{"compound": "trigonal HgSbP(112̄0)", "space_group": "P3m1, No. 156", "system": "3.8 Å film", "method": "HSE06+BSE", "E_b^exc of the direct-exciton ground state [eV]": 0.494, "lowest dipole-allowed exciton energy [eV]": 0.712}
{"compound": "CdZn2S2Te", "space_group": "P3m1", "system": "(11-20) surface, 4.1 Å film", "method": "HISS", "remark": "doubtful: it includes the strain energy of another functional's geometry", "surface energy σ [J/m^2]": 0.26}
{"compound": "orthorhombic Rh₂HgPdO₆", "space_group": "Cmmm, No. 65", "system": "chlorine at the oxygen position (2-fold site), 1 in 18", "method": "HSE", "substitutional energy [eV]": 0.99}
{"compound": "cubic TaCoSr₂O₆", "space_group": "Fm3̄m, No. 225", "system": "iridium at the cobalt position, 1 in 4", "method": "HISS", "remark": "doubtful: the cells may be in different spin or electronic states, so their differences needn't come from the stated change", "theoretical energy gap between occupied and unoccupied states [eV]": 0.419}